| formula | symmetry | theory | result |
|---|---|---|---|
| Cu2 Hg1 S2 Se1 Sn1 Te1 | Cm, No. 8 | r2SCAN | density of states within about 0.4 eV of the Fermi energy 0.123 states/eV per atom; maximum phonon frequency at Γ (simulation cell) 300.0 cm-1; alloy formation enthalpy from the Fmm2 parent compounds Cu2HgSnS2Se2 and Cu2HgSnS2Te2 1.487 meV per atom |
| Al1 Lu1 O1 Y2 | P4/mmm, No. 123 | MS0 | atomic volume 20.6 A^3/atom |